DFT results

r²SCAN+rVV10 predicts that monoclinic La6Bi3SbAs2 (space group C2/m, #12) has an elastic constant (C11) of 134 GPa, an elastic constant (C12) of 20.2 GPa, an elastic constant (C13) of 23.3 GPa, an elastic constant (C22) of 102 GPa, an elastic constant (C23) of 54.7 GPa and an elastic constant (C33) of 99.1 GPa.
DFT-r2SCAN gives gamma2-AuZn3 an interband ε2 (3 eV) of 15 and an interband ε2 (5 eV) of 3.7.